Calculated properties

GGA-PBEsol run on Ba2Se3(110) surface (space group I41md, no. 109), 12.8 Å film finished: theoretical E_gap = 1.06 eV
MS-B86bl run on ordered Sn0.25Ge0.75(11-20) surface (space group R-3, no. 148), 10.3 Å film finished: density of states within about 0.2 eV of the Fermi energy = 0.340 states/eV per atom
r²SCAN run on NiCo2Ti (space group P4/mmm, no. 123), neutral cobalt vacancy, 32-atom cell (remark: doubtful) finished: density of states within about 0.4 eV of the Fermi energy = 0.548 states/eV per atom, spin polarization around the Fermi energy = -80.30 %, total magnetization of the cell = 13.18 μB, largest atomic spin magnetic moment = 1.411 μB
SevenNet-0 (machine-learned potential) run on Ga4PAsSb2 (space group Amm2, no. 38), neutral gallium vacancy (next to 1 As, 1 P and 2 Sb), 32-atom cell, from the pure elements finished: E_f = 1.44 eV
GGA-PBEsol run on ordered SrMg0.5Zn0.5(110) surface (space group Fm-3m, no. 225), 8.4 Å film finished: vacuum work function = 2.90 eV
LDA run on MgLiBN2(100) surface (space group I-4m2, no. 119), 3.8 Å film (remark: doubtful: it includes the strain energy of another functional's geometry) finished: surface energy per unit area = 0.77 J/m²
EAM (force field) run on MoTa5 (space group Cmmm, no. 65) finished: isotropic shear modulus μ (Hill approximation) = 73.86 GPa, E_Hill = 197.5 GPa, Hill-averaged Poisson ratio = 0.337, polycrystalline longitudinal sound velocity = 4.366 km s⁻¹, v_t (polycrystal) = 2.164 km s⁻¹, θ_D from elastic constants = 278.2 K
vdW-DF-cx run on Al4Ni2PtRu (space group P4mm, no. 99), neutral ruthenium vacancy, 32-atom cell, from the pure elements (remark: doubtful: it includes the strain energy of another functional's geometry) finished: E_f = 1.85 eV
LDA run on SnW4V (space group Amm2, no. 38) finished: density of states within about 0.4 eV of the Fermi energy = 0.713 states/eV per atom
r²SCAN+SOC run on Sc6GeS5 (space group C2/m), (010) surface, 11.0 Å film finished: surface energy per unit area = 1.11 J/m²
GGA-PBEsol run on Co4NiCu (space group P3m1), (11-20) surface, 6.1 Å film finished: vacuum work function = 4.57 eV
GGA-PBEsol run on delafossite GaCuO2(10-10) surface, 6.0 Å film finished: surface energy per unit area = 1.68 J/m²
GGA-PBEsol run on SnPt3Sr2 (space group R-3m, no. 166), neutral strontium vacancy, 24-atom cell, from the pure elements finished: E_f = 1.78 eV
HSE06 run on AuSi7C8 (space group P1, no. 1), middle pair finished: theoretical largest gap near E_F = 1.885 eV, theoretical electronic gap between occupied and empty levels = 0.000 eV
HSE06 run on IrCoCuAl, (110) film, about 8 Å thick, with Ru for the outermost Al (remark: doubtful) finished: vacuum work function = 4.92 eV
GGA-PBEsol run on Cu2NiCo (space group P-6m2, no. 187) finished: volume = 10.8 Å³/atom
GGA-PBEsol run on AuSrO2 (space group C2/m, no. 12), neutral strontium vacancy, 24-atom cell, from the pure elements finished: E_f = 7.38 eV
r²SCAN run on NaHS (space group Pmc21, no. 26) finished: strong-absorption edge at α = 10 × 10⁴ cm⁻¹ = 5.676 eV, reflectivity at 589 nm = 6.708 %, real refractive index (589 nm) = 1.699, optical extinction coefficient at a wavelength of 589 nm = 0.000, real refractive index (193 nm) = 2.199, optical extinction coefficient at a wavelength of 193 nm = 0.609
GGA-PBEsol run on Ni3PtFe4 (space group P4/mmm, no. 123), neutral nickel vacancy (site 2 of 3), 32-atom cell, from the pure elements finished: E_f = 1.96 eV
GGA-PBEsol run on Mg2Zn3SSe4 (space group Imm2), (010) surface, 8.1 Å film finished: electron affinity χ = 3.78 eV
PET-OMAD-S (machine-learned potential) run on Cu2SnTe3 (space group Cm), Cd substituting for Cu, 1 in 10 finished: substitutional energy = -0.29 eV
SCAN0 run on Sn2Sr4PO7 (space group Cm, no. 8), middle pair (remark: doubtful: it includes the strain energy of another functional's geometry) finished: binding energy E_b of the defect pair (negative for attraction) = -4.548 eV
PET-OMat-S (machine-learned potential) run on Ag2O3 (space group Fdd2), Bi substituting for Ag, 1 in 12 finished: substitutional energy = -2.87 eV
SevenNet-0 (machine-learned potential) run on La6GeSe5 (space group C2/m, no. 12), sulfur on the selenium site (site 3 of 3), 1 in 15 finished: substitutional energy = -0.27 eV
GGA-PBEsol run on YZn2Ga (space group P63/mmc), (10-10) surface, 11.1 Å film finished: vacuum work function = 3.20 eV
BEEF-vdW run on MnV2Ti(100) surface (space group Immm, no. 71), 4.4 Å film (remark: doubtful) finished: vacuum work function = 3.85 eV
r²SCAN run on VNi2Al3 (space group P4/mmm), neutral Al vacancy (13-fold site), 24-atom cell finished: density of states within about 0.4 eV of the Fermi energy = 0.588 states/eV per atom
r²SCAN+rVV10 run on MnBa3N3 (space group P63/m, no. 176) finished: density of states within about 0.4 eV of the Fermi energy = 0.394 states/eV per atom, spin polarization around the Fermi energy = 56.19 %, largest atomic spin magnetic moment = 1.213 μB
r²SCAN run on Bi3In2Ba3Sb (space group Cm, no. 8) finished: density of states within about 0.4 eV of the Fermi energy = 0.222 states/eV per atom, ΔE_mix vs. C2/m Ba3In2Bi4 and C2/m Ba3In2Sb4 = 0.793 meV/atom
LDA run on AmP(001) surface (space group Fm-3m, no. 225), 8.4 Å film finished: density of states within about 0.2 eV of the Fermi energy = 1.466 states/eV per atom, spin polarization around the Fermi energy = 98.48 %, largest atomic spin magnetic moment = 5.775 μB
GGA-PBEsol run on RuZr2Ge2 (space group P4/mbm, no. 127), neutral zirconium vacancy, 30-atom cell finished: density of states within about 0.4 eV of the Fermi energy = 0.520 states/eV per atom
r²SCAN run on CoFCl, neutral cobalt vacancy in a sheet, 36-atom cell (remark: doubtful: it relaxed to a cell whose proportions differ from the given one's by over 8%) finished: electron affinity χ = 6.83 eV